- SnGeSi$_{2}$O$_{8}$ in #6, (010) biaxial strain, ε = -1%: DFT-PBE calculated E$_{g}$^dir 2.146 eV